1. amorphous SiO2 with 4.1×10¹⁴ OH/cm², reaction O-H* + InMe3 → O-InMe2* + CH4 (InMe3 = trimethylindium), A = 1.45 nm² per cell: r2SCAN+rVV10 (remark: one patch of a glass that a learned potential made; the slab has a lower form) H–C separation at the saddle point for the bond that forms 1.48 Å, In–O separation at the saddle point for the bond that forms 3.19 Å, O–H separation at the saddle point for the bond that breaks 1.18 Å, In–C separation at the saddle point for the bond that breaks 2.36 Å, lower bound for the imaginary normal-mode frequency of the first-order saddle point 867 1/cm, ΔE_ZPE of the transition state with respect to the isolated reactants -0.05 eV